DFT results

rhombohedral ordered Si₀.₅Sn₀.₅ [#166] by DFT (PBE) => lattice constant a 4.236 Å, lattice constant c 21.42 Å, density 4.393 g/cm³, mean distance to the nearest neighbour 2.573 Å
orthorhombic Hg₂CdSeTe₂ [#44] by Stillinger-Weber (force field) => volume 32 Å³ per atom
Ta4Se5S3 [Cm] by PET-OMat-S (machine-learned potential) (remark: doubtful: it includes the strain energy of another functional's geometry) => energy of formation -0.9 eV per atom
rhombohedral CuRuSeTe [#160] by DFT (PBEsol) => density of states within about 0.2 eV of the Fermi level 0.494 states/eV per atom, mean Fermi velocity 4.184 10⁵ m/s